Simulation summary

Ti2Ta3Nb3C4 (P3m1), -1.5% uniaxial strain along [0001]
functional: r2SCAN meta-GGA
remark: doubtful
density of states within about 0.4 eV of the Fermi energy: 0.505 states/eV per atom

BaHfTi₂O₇ (barium hafnium titanium oxide) (Imma), at p = 8 GPa
functional: r2SCAN+rVV10
remark: doubtful: the result may have an error that comes from the set-up or the analysis
directional harmonic mean hole mass ⟨1/mh*⟩⁻¹: 0.706 m₀

cubic perovskite CsHgF₃, (001)-plane biaxial strain: +2.4%, cell clamped out of plane
functional: DFT (PBEsol)
lowest zone-center optical phonon frequency (negative if imaginary): 47.05 1/cm
average high-frequency dielectric constant: 3.307

Zn₆GaAl₃O₁₂ (zinc gallium aluminum oxide) (Cm), uniaxial strain ε = +2% along [001]
functional: PBE0
theoretical energy band gap: 3.89 eV

MgCu₃S₂Se₂ (P3m1)
functional: PBE+D3(BJ)
theoretical energy band gap: 0.00 eV

HfN (hafnium nitride) (P6₃/mmc)
functional: r2SCAN meta-GGA
remark: doubtful
enthalpy of formation: -1.97 eV per atom
lab value: HfN (cubic, Fm-3m): formation enthalpy = -88.24 kcal/mol

IrAl2 (P4/mmm)
functional: DFT-LDA
density of states within about 0.2 eV of the Fermi energy: 0.318 states/eV per atom
mean carrier speed at the Fermi energy: 8.561 10⁵ m/s

ordered Mg₀.₅Cd₀.₅S (P3m1), at p = 8 GPa
functional: DFT-LDA
theoretical lowest direct bandgap: 2.167 eV

ScInYN₃ (scandium indium yttrium nitride) (C2/m)
functional: DFT-LDA
volume per atom: 12.4 Å³/atom

YSc2N3 (I4/mmm), -2.25% biaxial strain in the (110) plane
functional: DFT (PBEsol)
density of states within about 0.2 eV of the Fermi energy: 0.030 states/eV per atom
E_strain: 18.97 meV per atom
average in-plane stress (tensile positive): -11.32 GPa

ordered ZnS₀.₅Te₀.₅ (P3m1), ordered, space group P3m1, 12% unlike pairs
functional: PBEsol+U
remark: doubtful: it includes the strain energy of another functional's geometry
relative energy vs. the P3m1 ordering with 25% heteroatomic pairs: -1.272 meV per atom

LiLa₄CuO₈ (lithium lanthanum copper oxide) (Cmmm), uniaxial strain ε = +1.6% along [100]
functional: PET-MAD-S 1.6 (machine-learned potential)
E_strain: 1.688 meV per atom
longitudinal stress in uniaxial tension (+) or compression (−): 2.609 GPa

BiBa2NbO6 (P4/mmm)
functional: DFT (PBEsol)
enthalpy of formation: -2.51 eV per atom

CdZn₂SeTe₂ (Cm), (010) in-plane biaxial strain of +2.4%
functional: Stillinger-Weber (force field)
volume per atom: 28.8 Å³/atom

AlBiO₄ (aluminum bismuth oxide) (P-42₁m), in the AlNbO₄ lattice
functional: DFT (PBEsol)
avg. NN distance rNN: 1.920 Å
mean bond length between the Bi site and its 6 nearest neighbours: 2.056 Å

Ge₂Sb₂SeTe₄ (Cm)
functional: DFT (PBEsol)
minimum first-shell distance around Sb: 2.746 Å
largest Sb–ligand distance in the first coordination shell: 3.148 Å

ordered Sc₀.₆In₀.₄N (C2/m), uniaxial strain ε = -1.5% along [001]
functional: DFT (PBE)
volume per atom: 12.0 Å³/atom

BiRuLa₂O₆ (bismuth ruthenium lanthanum oxide) (R3)
functional: SevenNet-0 (machine-learned potential)
compression modulus: 89 GPa

La2TiScO6 (R-3)
functional: DFT (PBE)
remark: doubtful: it includes the strain energy of another functional's geometry
enthalpy of formation: -3.29 eV per atom

PaOBr₃ (C2/m), sheared by +1.2% between the [100] and [010] axes
functional: CHGNet 0.3.0+D3(BJ) (machine-learned potential)
remark: without LO-TO splitting
highest-frequency Γ mode without LO–TO splitting: 471 1/cm

wurtzite MgO (P6₃mc), uniaxial strain ε = +1.6% along [11-20]
functional: DFT (PBEsol)
theoretical energy band gap: 3.25 eV
lab value: unstrained MgO (Fm-3m): band gap = 7.77 eV

TiVO₄ (titanium vanadium oxide) (Cmmm), uniaxial strain ∥ [001]: -3%, transverse dimensions constant
functional: SevenNet-l3i5 (machine-learned potential)
E_strain: 11.72 meV per atom
longitudinal stress in uniaxial tension (+) or compression (−): -12.22 GPa

vacancy-ordered double perovskite Cs₂SnCl₆ (Fm-3m)
functional: PET-OMat-S (machine-learned potential)
compression modulus: 8 GPa

intermetallic Ni₃Pd (Fm-3m)
functional: MEAM (force field)
lowest zone-center optical phonon frequency (negative if imaginary): 212.7 1/cm

intermetallic TiW (Cmmm), uniaxial strain ε = +1.2% along [001]
functional: PET-MAD-S 1.6 (machine-learned potential)
remark: without LO-TO splitting
highest-frequency Γ mode without LO–TO splitting: 221 1/cm

CrVCN (Cm)
functional: DFT (PBEsol)
remark: not the ground state
calculated density: 6.317 g/cm^3
avg. NN distance rNN: 2.004 Å
a: 4.970 Å
lattice parameter b: 2.925 Å
c-axis length: 4.958 Å
β (conventional cell): 109.8 deg

intermetallic RuIr (P-6m2)
functional: DFT (PBE)
density of states within about 0.2 eV of the Fermi energy: 0.970 states/eV per atom
mean carrier speed at the Fermi energy: 5.088 10⁵ m/s

Pd2GeSi (P21/m)
functional: r2SCAN meta-GGA
density of states within about 0.2 eV of the Fermi energy: 0.286 states/eV per atom

Ba2Mn2Sb3Bi (Immm), +3% biaxial strain in the (001) plane
functional: DFT (PBE)
a: 4.623 Å
lattice parameter b: 4.697 Å
c-axis length: 23.80 Å
calculated density: 6.160 g/cm^3
avg. NN distance rNN: 3.114 Å
minimum first-shell distance around Sb: 2.757 Å

MgLaAlO4 (I4mm)
functional: mBJ
conduction-band effective mass: 0.56 m₀

α-Ti (P6₃/mmc), (0001) in-plane biaxial strain of +0.8%
functional: DFT-LDA
lowest zone-center optical phonon frequency (negative if imaginary): 121.4 1/cm

Ga₅AlN₆ (gallium aluminum nitride) (P3m1)
functional: PBE+D3
directional harmonic mean hole mass ⟨1/mh*⟩⁻¹: 0.538 m₀